Formula; System; Method; Remark; Result
amorphous ternary oxide containing indium and gallium in a mole ratio of 1 to 5; "O atom (of a hydroxyl; neighbours Ga at 1.86 Å (which has 4 O), Ga at 1.96 Å (5 O); H at 0.982 Å; 0.98 Å from the defect) at interstitial H (charge +1; as a hydroxyl; nearest metals Ga at 2.3 Å, Ga at 2.4 Å, Ga at 2.5 Å, Ga at 2.8 Å and Ga at 3.4 Å), broadened by 1 eV, energy scale aligned to the experimental peak of ZnO"; r2SCAN with a full core hole; "such values missed their lab check; a learned potential made the glass; includes a lasting rearrangement of the glass"; "O K-edge XANES onset energy at σ = 0.25 Mb 534.17 eV; intensity-weighted mean energy of the O K-edge absorption (528–548 eV) 539.85 eV; O K-edge XANES peak energy (peak 1 of 2) 535.5 eV; energy position of oxygen K-edge XANES peak 2 of 2 537.8 eV"
a-In–Ga–Zn–O with cation ratio In:Ga:Zn = 3:2:1; "O atom (of a hydroxyl; neighbours In at 2.20 Å (which has 6 O), In at 2.21 Å (5 O); H at 1.002 Å; 1.0 Å from the defect) at interstitial H (charge +1; as a hydroxyl; nearest metals In at 2.4 Å, In at 2.6 Å, Ga at 3.0 Å, In at 3.1 Å and In at 3.3 Å), broadened by 1 eV, energy scale aligned to the experimental peak of ZnO"; r2SCAN with half a core hole; "such values missed their lab check; a learned potential made the glass"; "O K-edge XANES onset energy at σ = 0.25 Mb 532.40 eV; intensity-weighted mean energy of the O K-edge absorption (528–548 eV) 539.80 eV; O K-edge XANES peak energy (peak 1 of 2) 533.9 eV; energy position of oxygen K-edge XANES peak 2 of 2 540.8 eV"
amorphous In-Ga-Zn oxide (In:Ga:Zn = 2:1:3); O atom (neighbours Zn at 1.90 Å (which has 4 O), Zn at 1.99 Å (5 O), In at 2.18 Å (5 O), Ga at 2.19 Å (5 O)), defect-free, quenched sample 2, 1 eV broadening, energy scale calibrated to ZnO's measured peak; LAK with a full core hole on r2SCAN geometries; "such values missed their lab check; a learned potential made the glass"; "O K-edge XANES onset energy at σ = 0.25 Mb 531.79 eV; intensity-weighted mean energy of the O K-edge absorption (528–548 eV) 538.66 eV; O K-edge XANES peak energy (peak 1 of 2) 533.6 eV; energy position of oxygen K-edge XANES peak 2 of 2 539.7 eV"
amorphous ternary oxide containing indium and gallium in a mole ratio of 1 to 2; "O atom (neighbours Ga at 1.85 Å (which has 4 O), Ga at 1.87 Å (4 O), Ga at 1.91 Å (4 O); 2.35 Å from the defect) at an O vacancy (charge +2; the missing O was bonded to 4 Ga; nearest metals Ga at 2.1 Å, Ga at 2.1 Å, Ga at 2.1 Å, Ga at 2.2 Å and Ga at 3.3 Å), broadened by 1 eV, energy scale aligned to the experimental peak of ZnO"; r2SCAN with half a core hole; "such values missed their lab check; a learned potential made the glass"; "O K-edge XANES onset energy at σ = 0.25 Mb 532.78 eV; intensity-weighted mean energy of the O K-edge absorption (528–548 eV) 539.47 eV; O K-edge XANES peak energy (peak 1 of 4) 536.0 eV; energy position of oxygen K-edge XANES peak 2 of 4 539.0 eV; O K-edge absorption peak energy (3rd of 4 peaks) 542.9 eV; O K-edge XANES peak energy (peak 4 of 4) 546.9 eV"
amorphous In-Ga-Zn oxide (In:Ga:Zn = 3:1:2); O atom (neighbours In at 2.09 Å (which has 5 O), In at 2.10 Å (5 O), In at 2.15 Å (5 O)), defect-free, quenched sample 6, 1 eV broadening, energy scale calibrated to ZnO's measured peak; LAK with a full core hole on r2SCAN geometries; "such values missed their lab check; a learned potential made the glass"; "O K-edge XANES onset energy at σ = 0.25 Mb 531.16 eV; intensity-weighted mean energy of the O K-edge absorption (528–548 eV) 538.05 eV; O K-edge XANES peak energy (peak 1 of 5) 532.6 eV; energy position of oxygen K-edge XANES peak 2 of 5 535.4 eV; O K-edge absorption peak energy (3rd of 5 peaks) 538.4 eV; O K-edge XANES peak energy (peak 4 of 5) 542.2 eV"
a-InGaZnO4 (cooling rate 270 K/ps); "O atom (neighbours Ga at 1.86 Å (which has 4 O), Zn at 2.05 Å (5 O), Ga at 2.06 Å (3 O), In at 2.36 Å (5 O); 2.63 Å from the defect) at an O vacancy (charge 0; the missing O was bonded to 2 In, 1 Ga and 1 Zn; nearest metals Ga at 1.5 Å, Zn at 2.2 Å, In at 2.3 Å, In at 2.8 Å and Ga at 3.3 Å), broadened by 1 eV, energy scale aligned to the experimental peak of ZnO"; r2SCAN with half a core hole; "such values missed their lab check; a learned potential made the glass"; "O K-edge XANES onset energy at σ = 0.25 Mb 531.47 eV; intensity-weighted mean energy of the O K-edge absorption (528–548 eV) 538.60 eV; O K-edge XANES peak energy (peak 1 of 2) 537.0 eV; energy position of oxygen K-edge XANES peak 2 of 2 540.4 eV"
amorphous ternary oxide containing indium and zinc in a mole ratio of 2 to 1; "O atom (neighbours In at 2.00 Å (which has 4 O), In at 2.12 Å (6 O), In at 2.16 Å (6 O); 2.0 Å from the defect) at an O vacancy (charge +2; the missing O was bonded to 3 In and 1 Zn; nearest metals In at 2.0 Å, Zn at 2.4 Å, In at 2.5 Å, In at 2.6 Å and Zn at 3.2 Å), broadened by 1 eV, energy scale aligned to the experimental peak of ZnO"; r2SCAN with half a core hole; "such values missed their lab check; a learned potential made the glass"; "O K-edge XANES onset energy at σ = 0.25 Mb 530.86 eV; intensity-weighted mean energy of the O K-edge absorption (528–548 eV) 538.26 eV; O K-edge XANES peak energy (peak 1 of 4) 533.8 eV; energy position of oxygen K-edge XANES peak 2 of 4 536.3 eV; O K-edge absorption peak energy (3rd of 4 peaks) 538.7 eV; O K-edge XANES peak energy (peak 4 of 4) 546.0 eV"
a-In–Ga–Zn–O with cation ratio In:Ga:Zn = 1:4:1; O atom (neighbours Ga at 1.86 Å (which has 4 O), In at 2.05 Å (5 O), In at 2.16 Å (5 O)), no defects, quench #7, broadening = 1 eV, energy calibrated to expt. ZnO peak; r2SCAN with a full core hole; "such values missed their lab check; a learned potential made the glass"; "O K-edge XANES onset energy at σ = 0.25 Mb 531.85 eV; intensity-weighted mean energy of the O K-edge absorption (528–548 eV) 538.53 eV; O K-edge XANES peak energy (peak 1 of 4) 532.9 eV; energy position of oxygen K-edge XANES peak 2 of 4 534.8 eV; O K-edge absorption peak energy (3rd of 4 peaks) 536.7 eV; O K-edge XANES peak energy (peak 4 of 4) 546.9 eV"
amorphous ternary oxide containing gallium and zinc in a mole ratio of 1 to 2; "O atom (neighbours Zn at 1.94 Å (which has 3 O), Ga at 1.95 Å (4 O), Zn at 2.02 Å (4 O), Zn at 2.14 Å (5 O); 3.47 Å from the defect) at an O vacancy (charge +2; the missing O was bonded to 1 Ga and 3 Zn; nearest metals Zn at 2.3 Å, Zn at 2.4 Å, Zn at 2.7 Å, Ga at 3.0 Å and Ga at 3.5 Å), broadened by 1 eV, energy scale aligned to the experimental peak of ZnO"; LAK with a full core hole on r2SCAN geometries; "such values missed their lab check; a learned potential made the glass"; "O K-edge XANES onset energy at σ = 0.25 Mb 532.17 eV; intensity-weighted mean energy of the O K-edge absorption (528–548 eV) 538.57 eV; O K-edge XANES peak energy (peak 1 of 4) 533.7 eV; energy position of oxygen K-edge XANES peak 2 of 4 535.9 eV; O K-edge absorption peak energy (3rd of 4 peaks) 538.0 eV; O K-edge XANES peak energy (peak 4 of 4) 545.9 eV"
amorphous In-Zn oxide (In:Zn = 1:2); O atom (neighbours Zn at 1.92 Å (which has 4 O), Zn at 1.95 Å (4 O), Zn at 1.96 Å (4 O), Zn at 2.01 Å (4 O)), defect-free, quenched sample 2, 1 eV broadening, energy scale calibrated to ZnO's measured peak; r2SCAN with half a core hole; "such values missed their lab check; a learned potential made the glass"; "O K-edge XANES onset energy at σ = 0.25 Mb 532.09 eV; intensity-weighted mean energy of the O K-edge absorption (528–548 eV) 538.99 eV; O K-edge XANES peak energy (peak 1 of 4) 535.0 eV; energy position of oxygen K-edge XANES peak 2 of 4 537.3 eV; O K-edge absorption peak energy (3rd of 4 peaks) 541.8 eV; O K-edge XANES peak energy (peak 4 of 4) 546.1 eV"
amorphous ternary oxide containing gallium and zinc in a mole ratio of 1 to 1; O atom (neighbours Ga at 1.94 Å (which has 4 O), Zn at 2.05 Å (4 O), Zn at 2.09 Å (5 O), Zn at 2.10 Å (5 O)), no defects, quench #1, broadening = 1 eV, energy calibrated to expt. ZnO peak; LAK with a full core hole on r2SCAN geometries; "such values missed their lab check; a learned potential made the glass"; "O K-edge XANES onset energy at σ = 0.25 Mb 531.63 eV; intensity-weighted mean energy of the O K-edge absorption (528–548 eV) 538.39 eV; O K-edge XANES peak energy (peak 1 of 4) 532.7 eV; energy position of oxygen K-edge XANES peak 2 of 4 536.8 eV; O K-edge absorption peak energy (3rd of 4 peaks) 540.1 eV; O K-edge XANES peak energy (peak 4 of 4) 542.8 eV"
amorphous ternary oxide containing indium and gallium in a mole ratio of 3 to 1; O atom (of those within 4 Å) whose 1s level changes most at an O vacancy (charge +2); r2SCAN with a full core hole; "such values missed their lab check; a learned potential made the glass; some sites aren't minima in HSE06; some sites include a lasting rearrangement of the glass"; "O K-edge onset for O bonded to 3 In (σ = 0.25 Mb, 1 eV broadening, calibrated to expt. ZnO peak, avg. of 6 sites) 531.05 eV; O K-edge absorption onset averaged over the 6 sites bonded to 3 In and 1 Ga (0.25 Mb threshold, 1 eV broadening, calibrated to the measured ZnO peak) 531.88 eV; O K-edge onset for O bonded to 4 In (σ = 0.25 Mb, 1 eV broadening, calibrated to expt. ZnO peak, avg. of 8 sites) 531.42 eV; E_centroid (O K-edge XAS, 528–548 eV, 1 eV broadening, calibrated to expt. ZnO peak, avg. of 35 sites) 538.31 eV; min E_centroid across 35 sites for O K-edge XAS (528–548 eV, 1 eV broadening, calibrated on the measured ZnO peak) 537.72 eV; centre of gravity of the oxygen K-edge X-ray absorption from 528 to 548 eV, with 1 eV broadening and the energy scale set by the measured ZnO peak, largest of 35 site values 539.06 eV"
a-In–Ga–Zn–O with cation ratio In:Ga:Zn = 1:3:2; "O atom (neighbours Zn at 1.87 Å (which has 4 O), Zn at 1.97 Å (4 O), In at 2.03 Å (5 O); 3.18 Å from the defect) at an O vacancy (charge +2; the missing O was bonded to 2 In and 2 Zn; nearest metals In at 2.0 Å, In at 2.2 Å, Zn at 2.7 Å, Zn at 3.2 Å and Zn at 3.7 Å), broadened by 1 eV, energy scale aligned to the experimental peak of ZnO"; r2SCAN with a full core hole; "such values missed their lab check; a learned potential made the glass"; "O K-edge XANES onset energy at σ = 0.25 Mb 531.20 eV; intensity-weighted mean energy of the O K-edge absorption (528–548 eV) 538.50 eV; O K-edge XANES peak energy (peak 1 of 4) 534.0 eV; energy position of oxygen K-edge XANES peak 2 of 4 538.2 eV; O K-edge absorption peak energy (3rd of 4 peaks) 542.0 eV; O K-edge XANES peak energy (peak 4 of 4) 544.0 eV"
amorphous ternary oxide containing indium and gallium in a mole ratio of 2 to 1; "O atom (neighbours Ga at 2.03 Å (which has 5 O), In at 2.08 Å (4 O), In at 2.14 Å (6 O); 2.39 Å from the defect) at an O vacancy (charge +2; the missing O was bonded to 4 In; nearest metals In at 2.2 Å, In at 2.4 Å, In at 2.6 Å, In at 2.7 Å and In at 3.5 Å), broadened by 1 eV, energy scale aligned to the experimental peak of ZnO"; r2SCAN with a full core hole; "such values missed their lab check; a learned potential made the glass"; "O K-edge XANES onset energy at σ = 0.25 Mb 530.87 eV; intensity-weighted mean energy of the O K-edge absorption (528–548 eV) 538.67 eV; O K-edge XANES peak energy (peak 1 of 4) 532.1 eV; energy position of oxygen K-edge XANES peak 2 of 4 534.3 eV; O K-edge absorption peak energy (3rd of 4 peaks) 541.0 eV; O K-edge XANES peak energy (peak 4 of 4) 544.0 eV"
amorphous In-Ga-Zn oxide (In:Ga:Zn = 1:1:4); O atom (neighbours Ga at 1.84 Å (which has 4 O), Ga at 1.88 Å (5 O), Zn at 2.02 Å (5 O), Zn at 2.25 Å (5 O)), defect-free, quenched sample 6, 1 eV broadening, energy scale calibrated to ZnO's measured peak; r2SCAN with a full core hole; "such values missed their lab check; a learned potential made the glass"; "O K-edge XANES onset energy at σ = 0.25 Mb 532.45 eV; intensity-weighted mean energy of the O K-edge absorption (528–548 eV) 539.01 eV; O K-edge XANES peak energy (peak 1 of 2) 535.1 eV; energy position of oxygen K-edge XANES peak 2 of 2 539.5 eV"
amorphous ternary oxide containing indium and zinc in a mole ratio of 1 to 3; "O atom (of a hydroxyl; neighbours In at 2.10 Å (which has 6 O), In at 2.20 Å (5 O), In at 2.32 Å (6 O); H at 0.973 Å; 0.97 Å from the defect) at interstitial H (charge +1; as a hydroxyl; nearest metals Zn at 2.3 Å, In at 2.5 Å, In at 2.5 Å, In at 2.7 Å and In at 2.8 Å), broadened by 1 eV, energy scale aligned to the experimental peak of ZnO"; r2SCAN with a full core hole; "such values missed their lab check; a learned potential made the glass"; "O K-edge XANES onset energy at σ = 0.25 Mb 533.61 eV; intensity-weighted mean energy of the O K-edge absorption (528–548 eV) 539.46 eV; O K-edge XANES peak energy (peak 1 of 2) 535.4 eV; energy position of oxygen K-edge XANES peak 2 of 2 540.6 eV"